Computed values

intermetallic NiCu<sub>5</sub>(11-20) surface in P-3m1, 7.5 Å film / r2SCAN+rVV10 / vacuum work function 4.49 eV
SrCa4Mg, (110) film, about 8 Å thick (on the ordered crystal's own axes), with La for the outermost Ca / r2SCAN / vacuum work function 2.81 eV
Y<sub>3</sub>PSb<sub>2</sub>(1 1 0) surface in I4/mmm, 11.9 Å film / LDA / vacuum work function 4.48 eV
intermetallic Zr<sub>2</sub>TiRh<sub>3</sub>(0 0 1) surface in Immm, 14.6 Å film / PBEsol / vacuum work function 3.89 eV